FeOCl-type zirconium nitride iodide, 2D slab, 2 layers
functional: PBE0@PBE
electron affinity: 3.60 eV

AgCu3O2 (space group Cmce)
functional: PBEsol+U+D3
mean electron mass: 1.41 m_e

4H-SnSe2 (space group P63mc), sheet, 2 layers
functional: r²SCAN+D3(BJ)
ionization energy: 6.22 eV

HfZrN2Cl2 (space group R3m), sheet, 3 layers
functional: PBE+D3(BJ)
cleavage energy: 0.29 J/m2

rock-salt RbBr (space group Fm-3m), neutral H interstitial, 32-atom cell
functional: DFT-PBEsol
remark: doubtful
largest spin moment on one atom: 0.221 μB

LiAgF4 (space group P21/c), (001) surface, 4.0 Å film
functional: PBE+D3(BJ)
electron affinity: 6.77 eV

2H AlCu3 martensite, (100) face, 8.5 Å film
functional: DFT-PBE
surface energy: 1.31 J/m2

3R-gallium(II) selenide, 2D slab, 1 layer
functional: PBE0@PBE
electron affinity: 3.16 eV
experimental value: GaSe (phase not stated): electron affinity 3.35 eV